Computed values

| formula | symmetry | case | method | result |
|---|---|---|---|---|
| ordered Cd0.4Hg0.6Te | Imm2, orthorhombic | (100) surface plane, 9.2 Å film | PBEsol | computed band gap E_g 0.90 eV |
| Zr6RuTe2 | P31m | neutral Te interstitial, 27-atom cell | r2SCAN | largest displacement magnitude among host-lattice atoms 2.628 Å |